Simulation summary

We ran binary-encounter-Bethe (BEB) theory on Hartree-Fock orbitals with an ωB97M-V threshold on gaseous FeBr(CO) (name: bromo(carbonyl)iron) (remark: not checked against measurements; Hartree-Fock's electronic state may differ from DFT's) and found that its total electron-impact ionization cross section at 10 eV is 0.0925 Å², its total electron-impact ionization cross section at 12 eV is 0.456 Å², its total electron-impact ionization cross section at 15 eV is 1.69 Å², its total electron-impact ionization cross section at 20 eV is 3.69 Å², its total electron-impact ionization cross section at 30 eV is 6.55 Å² and its total electron-impact ionization cross section at 50 eV is 8.87 Å².